Simulation summary

Formula  Case  Functional  Remark  log10 of the net rate per site in s⁻¹ at 150 °C, for this reaction in the absence of competing ones  log10 of the net rate per site in s⁻¹ at 250 °C, for this reaction in the absence of competing ones  log10 of the net rate per site in s⁻¹ at 350 °C, for this reaction in the absence of competing ones
a-HfO2 slab with 6.7 surface OH per nm²  reaction O-H* + Hf(NMe2)4 → O-Hf(NMe2)3* + HNMe2 (Hf(NMe2)4 = tetrakis(dimethylamido)hafnium) at a full inhibitor layer of 1,2-ethanedithiol (bound by ethanedithiol + OH* → C2H5S2* + H2O; 3.3 per nm²), less one molecule per cell,, 1.19 nm² surface unit cell, gas-phase pressure of 10 Pa  transition-state theory on HSE06-D3(BJ)//r2SCAN+rVV10  not checked against measurements; from a constrained structure, not a true saddle; one patch of a glass that a learned potential made; with estimated vibrations  4.1  4.1  3.8